Formula & Symmetry & System & Theory & Remark & Result \\
\hline
SnC & P63mc & at 8 GPa & r2SCAN & - & calculated E$_{g}$^dir 1.382 eV \\
HfZrTi2O8 & P422 & - & HSE06 & - & calculated bandgap energy 4.61 eV \\
WMoSe$_{6}$ & P2$_{1}$, monoclinic & - & r2SCAN & doubtful: it includes the strain energy of another functional's geometry & E$_{form}$ -0.08 eV per atom \\
In$_{2}$GaPAs$_{2}$ & Cm, monoclinic & - & PBEsol & - & elastic Debye temperature θ$_{D}$ 280.6 K \\